First-principles data

r2SCAN+SOC predicts that the (11-20) face of Hf$_3$ZrCN$_2$ (R3m) (8.0 Å thin film) has a work function of 3.44 eV.